{"compound": "polar orthorhombic ZrO2 with Si substituting for 6.25% of the cations", "system": "Zr30Si2O64 SQS (one configuration), (001) film strained biaxially by -3%, collective polarization reversal, anions crossing the cation planes, Pbcm-mediated", "method": "r2SCAN+rVV10", "remark": "not checked against measurements", "polarization switching barrier [meV per formula unit]": 120.3, "energy difference between the reversed and initial states at fixed dopant positions [meV per formula unit]": 0.3, "c-axis spontaneous polarization, half the polarization change on switching [μC/cm²]": 70.5}